DFT-PBEsol gives SrZn2GaGe (Imm2) an electrical resistivity at 300 K of 17.0 μΩ·cm.
DFT-PBEsol predicts that MgLaCu2Ge2 (magnesium lanthanum copper germanide) (P-3m1) has a density of states N(E) averaged over approximately E_F ± 0.2 eV of 0.384 states/eV per atom, a VRH shear modulus G of 54.98 GPa, a VRH Young's modulus of 137.5 GPa, a stiffness matrix element C11 of 191.7 GPa, a stiffness matrix element C12 of 60.44 GPa and a stiffness matrix element C13 of 50.25 GPa.
OFR2 predicts that HfZr5N6 (P4/mmm) has a ΔE_f of -1.99 eV atom⁻¹.
DFT-HSE06 predicts that MgCuNi2C (magnesium copper nickel carbide) (P4/mmm) has a density of states N(E) averaged over approximately E_F ± 0.2 eV of 0.288 states/eV per atom.
vdW-DF2 gives indium vanadate (InVO4) (F-43m) (cell parameters taken from InTaO4) a lowest zone-centre optic mode frequency (negative when imaginary) of 102.9 cm^-1.
SevenNet-l3i5 (machine-learned potential) gives Ta2VCN2 (Ama2) a bulk modulus B_0 of 290 GPa.
DFT-HSE06 predicts that Sr2Au4ZnAgAl4 (C2/m) has a volume per atom of 21.2 Å³ per atom.
DFT-r2SCAN gives CsKH4N2 (Pm) (remark: without LO-TO splitting) a highest optical phonon frequency at Γ of 3450 cm^-1.